## BaCaPb [Pnma]
r²SCAN results
electron DOS effective mass: 0.43 m_0
CB effective density of states at 300 K: 7.2e+18 per cm³
splitting between the lowest and second-lowest conduction bands: 0.44 eV
hole effective mass mp*: 0.77 m_0
m*_DOS,h: 2.1 m_0
valence-band effective DOS at 300 K: 7.6e+19 per cm³

## Pd4Cu3Sb [Pmma]
r²SCAN results
400–700 nm absorption cross section per volume of a sphere in water in the small-particle limit: 20 μm²/μm³
700–1350 nm absorption cross section per volume of a sphere in water in the small-particle limit: 4.8 μm²/μm³

## Cs5BrCl4 [I4/m]
r2SCAN+rVV10 results
electron DOS effective mass: 0.41 m_0
CB effective density of states at 300 K: 6.5e+18 per cm³
splitting between the lowest and second-lowest conduction bands: 0.91 eV
hole effective mass mp*: 1.7 m_0
m*_DOS,h: 7.8 m_0
valence-band effective DOS at 300 K: 5.5e+20 per cm³

## Li7NbO6 [R3]
r2SCAN shifted to the HSE06 gap results
refractive index in the long-wavelength limit: 1.84
clamped-ion dielectric permittivity ε(∞): 3.40
real refractive index (589 nm): 1.88
static electronic birefringence: 0.040
birefringence Δn at 589 nm: 0.046
νd: 32

## GaTi6Zn [P4/mmm]
r²SCAN results
shear modulus μ: 63.8 GPa
Young's modulus: 161 GPa
Poisson coefficient: 0.26
volumetric mass density: 5.42 g/cm^3
K: 111 GPa
universal anisotropic index: 0.51

## C2Mg3Ni9P [P-3m1]
r²SCAN results
resistivity–mean free path product along the worst axis: 28.5 ×10⁻¹⁶ Ω m²

## IrPt2Se6 [C2/m]
r2SCAN+rVV10 results
formation energy from the elements: -0.38 eV per atom

## Ga2Pt2ScZn [P-3m1]
r²SCAN results
formation energy from the elements: -0.80 eV per atom

## Cu2TiZn4 [Cmmm]
r²SCAN results
Cu quadrupolar coupling magnitude: 12.5 MHz
highest nuclear quadrupole resonance frequency of copper: 6.53 MHz

## Br4I2K2Re [C2/m]
r2SCAN+rVV10 results
distance between the nearest rhenium and bromine atoms: 2.52 Å
distance between the nearest rhenium and iodine atoms: 2.73 Å
distance between the nearest potassium and bromine atoms: 3.40 Å

## AlB4Na3O9 [P2_1/m]
HSE06 results
computed energy band gap: 6.77 eV

## P3Sc4 [R-3m]
r²SCAN results
imaginary part of the interband dielectric function at 3 eV: 11
imaginary part of the interband dielectric function at 5 eV: 8.4

## YCoF7 [P21/c]
r2SCAN+U results
magnetic moment: 0.00 Bohr magnetons per atom

## Sr2ScPd3Sb4 [P-4m2]
r²SCAN results
K0: 75 GPa

## BaAu2As2 [P21/m]
r²SCAN results
imaginary part of the interband dielectric function at 0.5 eV: 45
imaginary part of the interband dielectric function at 0.75 eV: 37
imaginary part of the interband dielectric function at 1 eV: 25
imaginary part of the interband dielectric function at 1.25 eV: 15
imaginary part of the interband dielectric function at 1.5 eV: 10
imaginary part of the interband dielectric function at 2 eV: 13

## Ca2Ga7Ge [P-4m2]
r²SCAN results
mean imaginary part of the interband dielectric function from 800 to 2500 nm: 25